DFT results

| compound | space group | case | theory | remark | equilibrium activation energy for diffusion by the Rh vacancy mechanism, relative to its most stable site (Rh-rich limit) [eV] | equilibrium activation energy for diffusion by the Rh vacancy mechanism, relative to its most stable site (Al-rich limit) [eV] |
|---|---|---|---|---|---|---|
| RhAl | Pm-3m, cubic | Ru dissolved, Δμi ≤ 0 and vacancy E_f ≥ 0 as the only bounds on the rich limits, no limits from other compounds | PBEsol on r2SCAN geometries | the same calculation in r2SCAN missed its lab check | 6.04 | 4.11 |